Computed values

* hexagonal GaPtV (#194): r²SCAN+SOC (remark: not the ground state; doubtful) N(E) within ~0.2 eV of EF 1.018 states/eV per atom
* rhombohedral MoWO₆ (#160), at 6 GPa: HSE calculated lowest direct band-gap energy E_dir 3.324 eV
* hexagonal AlZn₄Pt₂Si (#187): r²SCAN volume 15.2 A^3/atom
* monoclinic PdPtS₄ (#14): rVV10 ΔHf -0.39 eV/atom
* trigonal dititanium carbide (Ti₂C) (#162): PBEsol+DMFT largest persistent d-electron local moment in the paramagnet 0.154 μB, largest instantaneous d-shell moment m_inst 1.578 μB, quasiparticle mass renormalization 1.181
* Rb2ZnO2 (I4/mmm): LDA calculated lowest direct band-gap energy E_dir 2.078 eV
* monoclinic RuNi₃Nb₈ (#12), -3% biaxial strain in the (001) plane: r²SCAN+SOC volume 15.3 A^3/atom
* tetragonal Li₂NaBrI₂ (#139), at 1 GPa: r²SCAN volume 26.0 A^3/atom
* monoclinic InMoOCl₄ (#5): r²SCANh highest spin moment of any atom 0.473 μB
* orthorhombic AlBNP (#25): GGA-PBEsol volume 11.1 A^3/atom
* K2Sn2PSb (P3m1): r²SCAN ΔHf -0.41 eV/atom
* NaSe (P-1): r²SCAN volume 27.7 A^3/atom
* W3MoSe4Te4 (Pmm2): rVV10 lowest Γ-point phonon frequency excluding acoustic modes (imaginary reported as negative) 19.91 cm-1
* monoclinic InCrAg₂O₄ (#12): GGA-PBEsol (remark: not the ground state) highest spin moment of any atom 2.536 μB
* monoclinic GeZr₂O₆ (#8): BLYP mean high-frequency relative permittivity 4.574, static refractive index n(0) averaged over directions 2.139
* tetragonal trilithium vanadate (Li₃VO₄) (#121): r²SCAN lowest Γ-point phonon frequency excluding acoustic modes (imaginary reported as negative) 246.6 cm-1, mean high-frequency relative permittivity 3.081, static refractive index n(0) averaged over directions 1.755, signed birefringence (nε − nω) -0.003